First-principles data

Formula  Space group  Case  Method  Remark  Result
Ba4SrO5  I4/m  -  DFT-r2SCAN  -  a-axis lattice constant 8.649 Å; unit-cell parameter c 5.471 Å
Zn3Mo2O9  P21/m  beryllium replacing zinc (site 3 of 3), 1/6 substitution  DFT-HSE06  -  a-axis lattice constant 7.744 Å; b lattice parameter 7.195 Å; unit-cell parameter c 8.248 Å; average distance from the impurity site to the 5 nearest atoms 1.875 Å; atomic volume change ΔΩ/Ω0 -5.247 %
NbSnS2Se2  P-3m1  indium replacing tin, 1/4 substitution  r2SCAN+rVV10  -  a-axis lattice constant 3.597 Å; unit-cell parameter c 11.85 Å; average distance from the impurity site to the 6 nearest atoms 2.583 Å; atomic volume change ΔΩ/Ω0 -1.730 %
Ti6In2N  P4/mmm  tin replacing titanium (14-fold site), Sn doping level: 4.17%  DFT-r2SCAN  -  a-axis lattice constant 4.222 Å; unit-cell parameter c 8.274 Å; average distance from the impurity site to the 2 nearest atoms 2.284 Å; atomic volume change ΔΩ/Ω0 1.822 %
Cu14ZnSn  Amm2  -  DFT-r2SCAN  -  a-axis lattice constant 8.386 Å; b lattice parameter 5.288 Å; unit-cell parameter c 8.847 Å
ZnInAsTe  R3m  -  DFT-r2SCAN  -  a-axis lattice constant 4.321 Å; unit-cell parameter c 21.21 Å
double perovskite Ca2OsInO6  -  -  DFT-HSE06  not the ground state  a-axis lattice constant 5.474 Å; b lattice parameter 5.675 Å; unit-cell parameter c 9.559 Å
MgMnPt2  P4/mmm  zinc replacing manganese, 1/8 substitution  DFT-PBEsol  not the ground state  a-axis lattice constant 4.094 Å; unit-cell parameter c 3.524 Å; average distance from the impurity site to the 12 nearest atoms 2.764 Å; atomic volume change ΔΩ/Ω0 -0.243 %